Relaxed structures from a DFT study of S on As's site at the Al core of the 30° Shockley partial in AlAs (F-43m)

They can include metastable forms and reference structures, such as a clean host or a free molecule. Learned potentials proposed many of the starting structures, and made any amorphous part.

The defect in the dipole's cell (Al288As287S, charge +2, net moment 1 μB), relaxed in r2SCAN:
576
Lattice="21.4726 -19.6914 0.9582 20.3661 19.6914 -0.876 0 0 16.0645" pbc="T T T"
As 12.512 9.417 -0.376
Al 14.849 10.226 -0.256
Al 28.765 10.238 -0.316
As 17.216 6.142 -0.205
As 24.182 6.133 -0.175
Al 19.539 6.952 -0.172
Al 26.485 6.956 -0.231
As 19.512 9.41 -0.187
As 26.462 9.407 -0.236
Al 21.831 10.224 -0.182
As 14.876 12.694 -0.234
Al 17.211 13.504 -0.157
Al 24.147 13.499 -0.178
As 21.946 2.855 -0.09
Al 17.285 3.687 -0.137
Al 24.25 3.68 -0.116
As 21.834 12.682 -0.148
As 17.276 15.967 -0.069
As 24.169 15.957 -0.102
Al 15.239 0.417 0.039
Al 22.068 0.4 0.035
Al 19.611 16.803 -0.045
As 12.994 -0.46 0.125
Al 26.913 -2.87 0.232
Al 13.016 -2.922 0.279
As 29.341 -6.954 0.386
As 31.693 -3.602 0.381
Al 10.744 -6.305 0.462
Al 31.669 -6.099 0.478
As 10.779 -3.896 0.469
As 8.402 -7.015 0.591
Al 6.102 -2.902 0.709
Al 34.051 -2.867 0.819
As 6.147 -0.429 0.85
Al 3.909 0.443 0.956
As 41.276 -0.423 1.06
Al 38.983 0.412 1.122
As 34.264 -0.408 1.207
As 4.232 2.886 1.204
Al 6.595 3.685 1.272
As 6.652 6.145 1.373
Al 34.581 3.78 1.474
As 34.594 6.216 1.508
As 32.269 3.025 1.621
Al 8.998 6.93 1.555
Al 29.95 7.002 1.649
Al 11.345 10.255 1.611
As 11.44 2.819 1.665
As 13.706 6.138 1.709
As 29.944 9.443 1.665
As 9.596 -0.614 1.755
Al 13.764 3.679 1.785
Al 27.716 3.7 1.825
As 20.706 6.133 1.844
As 27.661 6.15 1.767
Al 16.037 6.954 1.79
Al 23.019 6.951 1.834
As 16.02 9.416 1.766
As 22.991 9.406 1.822
Al 18.349 10.226 1.82
Al 25.302 10.222 1.782
As 25.298 12.675 1.813
As 18.459 2.862 1.893
As 25.426 2.859 1.891
Al 20.774 3.678 1.906
As 18.364 12.688 1.854
Al 20.688 13.507 1.871
Al 23.06 16.803 1.934
As 23.26 -0.422 2.044
As 30.121 -0.429 2.008
Al 25.558 0.404 2.016
As 20.739 15.968 1.956
As 16.307 -0.415 2.102
Al 11.786 0.404 2.053
Al 18.609 0.41 2.057
Al 32.268 0.655 2.11
As 18.742 -16.815 2.189
Al 21.07 -15.984 2.159
As 21.141 -13.526 2.242
As 21.083 -3.69 2.182
Al 16.44 -2.87 2.21
Al 23.399 -2.877 2.187
Al 16.542 -12.675 2.304
Al 23.468 -12.707 2.252
As 16.535 -10.227 2.329
As 23.491 -10.246 2.281
Al 18.852 -9.415 2.284
Al 25.82 -9.434 2.326
As 18.826 -6.96 2.267
As 25.814 -6.97 2.299
Al 14.183 -6.163 2.348
Al 21.143 -6.147 2.251
As 14.141 -3.706 2.306
As 28.104 -3.689 2.281
Al 30.433 -2.869 2.334
Al 28.142 -6.156 2.371
Al 9.564 -3.015 2.395
As 30.494 -10.281 2.47
Al 11.895 -9.445 2.461
As 11.881 -7.002 2.493
As 32.839 -6.953 2.517
Al 7.239 -6.206 2.611
Al 35.185 -6.177 2.727
As 7.254 -3.757 2.667
Al 7.498 0.414 2.736
As 35.244 -3.71 2.813
Al 37.6 -2.899 2.906
As 2.837 -0.424 2.973
Al 0.548 0.419 3.03
As 37.823 -0.439 3.11
Al 35.55 0.399 3.191
As 7.816 2.823 3.265
As 35.681 2.869 3.435
Al 33.438 7.012 3.537
Al 10.187 3.589 3.606
As 10.18 6.073 3.592
As 12.512 9.414 3.643
Al 31.103 3.838 3.653
As 31.109 6.259 3.652
Al 12.51 6.936 3.696
Al 28.779 10.243 3.692
As 14.945 2.857 3.833
As 28.868 2.872 3.829
As 17.211 6.134 3.814
As 24.191 6.136 3.838
Al 19.536 6.949 3.847
Al 26.495 6.965 3.783
As 19.514 9.408 3.83
As 26.472 9.416 3.778
Al 14.846 10.228 3.764
Al 21.835 10.226 3.835
As 14.868 12.697 3.791
Al 24.163 13.509 3.838
As 21.952 2.858 3.921
Al 17.277 3.676 3.885
Al 24.255 3.681 3.896
As 21.846 12.687 3.868
Al 17.204 13.504 3.865
As 24.217 15.973 3.912
Al 22.095 0.404 4.041
Al 28.956 0.408 4.005
As 17.259 15.967 3.958
Al 19.592 16.8 3.976
As 19.798 -0.419 4.057
As 26.681 -0.43 4.06
Al 15.085 0.41 4.077
As 22.212 -16.811 4.163
Al 17.623 -15.98 4.224
Al 24.549 -15.984 4.176
As 17.61 -3.694 4.213
As 24.576 -3.699 4.218
Al 19.916 -2.873 4.182
As 12.748 -0.428 4.19
As 17.674 -13.521 4.296
As 24.624 -13.525 4.264
Al 19.992 -12.699 4.259
Al 26.959 -12.713 4.33
As 20.004 -10.24 4.289
As 26.993 -10.247 4.348
Al 15.38 -9.42 4.349
Al 22.326 -9.426 4.287
As 15.356 -6.97 4.34
As 22.308 -6.967 4.268
Al 24.632 -6.159 4.294
Al 17.666 -6.148 4.277
Al 12.958 -2.881 4.299
Al 26.895 -2.882 4.257
As 13.072 -10.246 4.437
As 29.341 -6.957 4.404
As 31.701 -3.614 4.399
Al 29.328 -9.436 4.454
Al 10.689 -6.145 4.486
Al 31.672 -6.11 4.496
As 10.646 -3.657 4.499
As 8.397 -6.998 4.603
Al 6.175 -2.901 4.722
Al 34.07 -2.885 4.816
As 6.433 -0.435 4.817
Al 4.092 0.412 4.943
As 41.208 -0.426 5.092
Al 32.233 0.669 5.088
As 34.374 -0.439 5.189
Al 38.919 0.416 5.162
As 4.26 2.869 5.211
Al 6.611 3.674 5.271
As 6.66 6.138 5.377
Al 34.584 3.771 5.461
As 34.595 6.21 5.523
As 32.274 3.025 5.625
Al 9.002 6.93 5.564
Al 11.345 10.256 5.628
As 11.396 2.789 5.706
As 13.694 6.12 5.73
Al 29.942 7.024 5.68
As 29.939 9.461 5.69
Al 13.74 3.654 5.811
Al 27.694 3.702 5.829
As 27.656 6.154 5.785
Al 16.029 6.944 5.807
Al 23.025 6.947 5.849
As 16.017 9.408 5.781
As 22.993 9.402 5.838
Al 18.347 10.222 5.835
Al 25.305 10.215 5.799
As 25.295 12.667 5.834
As 18.469 2.862 5.908
As 25.408 2.858 5.912
Al 20.785 3.677 5.923
As 20.711 6.132 5.86
As 18.366 12.684 5.867
Al 20.69 13.506 5.883
Al 23.065 16.807 5.935
As 30.231 -0.389 5.992
Al 18.625 0.409 6.04
As 20.745 15.968 5.962
As 16.328 -0.42 6.055
As 23.233 -0.427 6.074
Al 25.524 0.403 6.052
As 18.745 -16.815 6.221
Al 21.069 -15.982 6.184
As 21.078 -3.693 6.205
Al 16.441 -2.874 6.209
Al 23.392 -2.88 6.208
As 21.139 -13.523 6.26
Al 16.541 -12.676 6.318
Al 23.464 -12.7 6.271
As 23.492 -10.24 6.298
Al 18.851 -9.415 6.303
Al 25.821 -9.429 6.345
As 18.823 -6.961 6.289
As 25.818 -6.965 6.316
Al 14.188 -6.166 6.348
Al 21.14 -6.149 6.271
As 14.143 -3.711 6.284
As 28.117 -3.677 6.295
Al 30.446 -2.838 6.339
Al 11.658 0.39 6.272
As 16.535 -10.227 6.35
Al 11.895 -9.446 6.444
As 11.884 -7.004 6.44
Al 28.147 -6.148 6.388
As 30.495 -10.282 6.484
As 32.837 -6.952 6.538
Al 7.238 -6.223 6.639
Al 9.537 -3.012 6.633
As 7.233 -3.777 6.721
Al 35.176 -6.16 6.751
As 35.22 -3.687 6.851
Al 37.577 -2.884 6.93
As 2.865 -0.416 6.918
Al 0.569 0.42 6.999
Al 7.366 0.439 6.959
As 37.729 -0.417 7.153
As 9.54 -0.606 7.256
Al 35.436 0.451 7.282
As 7.778 2.858 7.302
As 35.657 2.901 7.46
Al 33.43 7.021 7.545
Al 10.165 3.608 7.636
As 10.172 6.087 7.611
Al 31.096 3.784 7.661
As 31.116 6.222 7.659
Al 12.507 6.94 7.712
As 12.512 9.417 7.659
Al 28.771 10.23 7.719
As 14.968 2.859 7.845
As 28.849 2.887 7.837
As 17.218 6.142 7.828
Al 26.493 6.952 7.805
As 19.514 9.409 7.845
As 26.467 9.403 7.799
Al 14.847 10.231 7.778
Al 21.833 10.223 7.85
As 14.873 12.7 7.802
As 21.953 2.855 7.947
Al 17.288 3.687 7.896
Al 24.261 3.677 7.925
As 24.188 6.131 7.861
Al 19.541 6.951 7.861
As 21.835 12.681 7.885
Al 17.209 13.508 7.875
Al 24.149 13.498 7.854
As 24.171 15.956 7.93
As 26.724 -0.419 8.05
Al 29.008 0.443 7.964
As 17.271 15.972 7.962
Al 19.607 16.805 7.986
As 19.762 -0.415 8.083
Al 15.24 0.417 8.072
Al 22.069 0.4 8.069
As 22.222 -16.812 8.178
Al 17.611 -15.978 8.245
Al 24.558 -15.986 8.184
As 17.592 -3.688 8.232
As 24.582 -3.695 8.232
Al 19.903 -2.87 8.2
As 12.995 -0.46 8.158
As 17.672 -13.52 8.312
As 24.627 -13.527 8.272
Al 19.991 -12.699 8.277
Al 26.965 -12.722 8.34
As 20.006 -10.241 8.305
Al 22.327 -9.425 8.304
As 22.312 -6.966 8.284
Al 24.635 -6.155 8.31
Al 17.655 -6.144 8.295
Al 13.017 -2.922 8.312
Al 26.902 -2.873 8.267
As 26.994 -10.254 8.362
Al 15.369 -9.414 8.364
As 15.341 -6.962 8.359
As 29.339 -6.959 8.42
As 31.688 -3.608 8.415
As 13.052 -10.223 8.452
Al 29.328 -9.438 8.47
Al 10.745 -6.306 8.495
Al 31.666 -6.1 8.513
As 10.78 -3.897 8.501
As 8.405 -7.021 8.625
Al 6.104 -2.904 8.741
Al 34.038 -2.827 8.857
As 6.148 -0.431 8.881
Al 3.91 0.443 8.987
As 41.258 -0.42 9.087
Al 38.958 0.413 9.146
As 34.19 -0.369 9.247
As 4.234 2.885 9.238
Al 6.596 3.685 9.304
As 6.652 6.146 9.406
Al 34.555 3.779 9.489
As 34.591 6.216 9.533
Al 8.999 6.932 9.588
Al 11.345 10.26 9.645
As 11.44 2.819 9.696
As 32.246 3.044 9.659
As 13.706 6.139 9.742
Al 29.955 7 9.69
As 29.946 9.442 9.712
As 9.596 -0.615 9.787
Al 13.764 3.679 9.817
As 27.666 6.145 9.809
Al 16.037 6.955 9.822
As 16.021 9.417 9.797
Al 25.304 10.221 9.814
As 25.299 12.675 9.845
As 18.461 2.861 9.927
As 25.437 2.857 9.941
Al 20.777 3.677 9.94
Al 27.733 3.693 9.874
As 20.708 6.133 9.877
Al 23.021 6.95 9.867
As 22.992 9.405 9.855
Al 18.349 10.228 9.85
As 18.364 12.69 9.884
Al 20.688 13.509 9.902
As 30.087 -0.431 9.988
As 20.738 15.97 9.986
Al 23.059 16.803 9.964
As 16.309 -0.414 10.135
As 23.259 -0.423 10.08
Al 11.787 0.404 10.086
Al 18.612 0.409 10.091
Al 25.559 0.401 10.053
As 18.74 -16.816 10.238
Al 21.067 -15.985 10.2
As 21.082 -3.691 10.215
Al 16.441 -2.87 10.243
Al 23.397 -2.878 10.222
As 21.139 -13.527 10.276
Al 16.538 -12.675 10.331
Al 23.467 -12.708 10.286
As 23.49 -10.248 10.315
Al 18.851 -9.415 10.315
As 18.825 -6.96 10.299
As 25.811 -6.973 10.332
Al 21.142 -6.147 10.284
As 14.142 -3.705 10.34
As 28.096 -3.693 10.312
Al 30.416 -2.847 10.35
Al 32.205 0.701 10.309
As 16.535 -10.226 10.359
Al 25.818 -9.436 10.359
Al 14.183 -6.162 10.38
Al 28.138 -6.156 10.403
Al 9.565 -3.015 10.427
As 30.495 -10.279 10.503
Al 11.896 -9.445 10.491
As 11.882 -7.001 10.526
As 32.839 -6.947 10.551
Al 7.241 -6.208 10.643
As 7.255 -3.758 10.699
Al 35.181 -6.159 10.759
As 35.235 -3.688 10.846
Al 7.499 0.414 10.768
Al 37.594 -2.89 10.936
As 2.833 -0.423 11.001
As 37.81 -0.431 11.139
Al 0.543 0.42 11.055
Al 35.519 0.372 11.229
As 7.817 2.824 11.297
As 35.634 2.856 11.467
Al 10.188 3.59 11.638
As 10.181 6.074 11.624
Al 33.439 7.016 11.555
Al 31.134 3.831 11.682
As 31.118 6.247 11.711
Al 12.51 6.937 11.728
As 12.512 9.416 11.675
Al 28.777 10.246 11.728
As 17.211 6.134 11.844
Al 26.494 6.966 11.815
As 26.471 9.417 11.812
Al 14.846 10.231 11.794
As 14.869 12.7 11.817
As 14.944 2.857 11.864
As 28.913 2.853 11.888
Al 17.276 3.676 11.915
Al 24.256 3.68 11.933
As 24.191 6.136 11.873
Al 19.535 6.95 11.877
As 19.514 9.409 11.86
Al 21.834 10.228 11.865
As 21.845 12.689 11.899
Al 17.204 13.507 11.895
Al 24.162 13.51 11.869
As 24.216 15.974 11.943
Al 28.987 0.374 12.029
As 21.953 2.857 11.957
As 17.259 15.97 11.986
Al 19.592 16.801 12.006
As 19.802 -0.419 12.093
As 26.693 -0.425 12.096
Al 15.085 0.409 12.11
Al 22.1 0.403 12.079
As 22.215 -16.811 12.198
Al 24.551 -15.983 12.21
As 17.611 -3.695 12.247
Al 19.917 -2.874 12.215
As 12.747 -0.428 12.222
Al 17.593 -15.984 12.263
As 17.665 -13.526 12.326
As 24.625 -13.523 12.297
Al 19.987 -12.702 12.292
As 20 -10.243 12.321
Al 22.324 -9.427 12.319
As 22.307 -6.968 12.3
Al 24.632 -6.157 12.327
Al 17.666 -6.15 12.31
As 24.577 -3.698 12.252
Al 12.958 -2.881 12.332
Al 26.896 -2.876 12.289
Al 26.96 -12.71 12.362
As 26.995 -10.244 12.38
Al 15.381 -9.421 12.379
As 15.356 -6.972 12.373
As 29.344 -6.949 12.435
As 31.702 -3.589 12.422
As 13.071 -10.244 12.47
Al 29.33 -9.43 12.487
Al 10.689 -6.145 12.518
Al 31.673 -6.089 12.526
As 10.646 -3.657 12.532
As 8.396 -6.996 12.639
Al 6.174 -2.9 12.752
As 6.431 -0.434 12.847
Al 34.07 -2.849 12.856
Al 32.269 0.693 12.903
Al 4.09 0.413 12.972
As 41.211 -0.424 13.121
Al 38.923 0.415 13.185
As 4.262 2.869 13.243
As 34.398 -0.411 13.281
Al 6.613 3.675 13.303
As 6.662 6.139 13.409
Al 34.566 3.765 13.49
S 32.281 3.037 13.646
As 34.57 6.195 13.552
Al 9.004 6.932 13.596
As 11.396 2.789 13.738
Al 29.936 7.026 13.715
As 29.939 9.461 13.727
Al 11.346 10.261 13.658
Al 13.74 3.654 13.843
As 13.694 6.12 13.762
As 27.655 6.153 13.819
Al 16.029 6.944 13.838
As 16.017 9.407 13.81
Al 25.301 10.218 13.83
As 18.464 2.862 13.939
As 25.417 2.857 13.947
Al 27.702 3.701 13.856
As 20.707 6.133 13.891
Al 23.02 6.95 13.879
As 22.99 9.404 13.87
Al 18.347 10.223 13.865
As 18.366 12.685 13.897
As 25.293 12.67 13.866
Al 20.69 13.507 13.914
As 30.306 -0.328 14.032
Al 20.779 3.678 13.953
As 20.745 15.969 13.993
Al 23.065 16.808 13.966
As 16.328 -0.421 14.087
As 23.246 -0.425 14.113
Al 18.624 0.409 14.073
Al 25.542 0.401 14.089
As 18.737 -16.815 14.248
Al 21.065 -15.981 14.214
As 21.079 -3.694 14.238
Al 16.441 -2.875 14.242
Al 23.394 -2.88 14.241
As 21.138 -13.522 14.292
Al 16.534 -12.693 14.348
Al 23.465 -12.697 14.303
As 23.494 -10.237 14.33
Al 18.845 -9.423 14.335
As 18.821 -6.966 14.322
As 25.826 -6.956 14.348
Al 21.139 -6.152 14.303
As 14.142 -3.713 14.316
As 28.138 -3.655 14.324
Al 11.657 0.39 14.304
As 16.526 -10.24 14.382
Al 25.825 -9.423 14.377
Al 14.187 -6.167 14.38
Al 28.157 -6.131 14.418
Al 30.468 -2.79 14.364
As 30.496 -10.28 14.516
Al 11.895 -9.446 14.476
As 11.884 -7.005 14.473
As 32.837 -6.946 14.566
Al 7.234 -6.218 14.671
Al 9.536 -3.011 14.665
Al 35.18 -6.163 14.779
As 7.231 -3.773 14.753
As 35.229 -3.692 14.873
As 2.867 -0.416 14.949
Al 37.586 -2.886 14.963
Al 0.571 0.421 15.029
Al 7.365 0.439 14.99
As 37.774 -0.423 15.196
As 9.539 -0.606 15.287
Al 35.492 0.435 15.306
As 7.778 2.858 15.334
As 35.627 2.893 15.483
As 10.172 6.087 15.642
Al 33.439 7.024 15.586
Al 10.165 3.608 15.668
Al 31.12 3.771 15.69
As 31.132 6.201 15.678
Al 12.507 6.939 15.743
As 14.966 2.859 15.877
As 28.875 2.884 15.855
Al 29.049 0.44 15.995
As 19.762 -0.416 16.114
As 26.756 -0.413 16.094
As 22.223 -16.811 16.204
Al 24.56 -15.985 16.213
Al 19.902 -2.871 16.231
Al 17.599 -15.977 16.265
As 17.667 -13.522 16.345
As 24.628 -13.525 16.303
Al 19.99 -12.7 16.308
As 20.005 -10.242 16.337
Al 22.328 -9.424 16.336
As 22.315 -6.965 16.316
Al 24.639 -6.151 16.341
Al 17.654 -6.146 16.327
As 17.592 -3.689 16.264
As 24.591 -3.69 16.265
Al 26.966 -12.721 16.371
As 26.996 -10.251 16.394
Al 15.37 -9.417 16.398
As 15.34 -6.964 16.391
As 13.052 -10.224 16.485
Al 29.33 -9.436 16.501
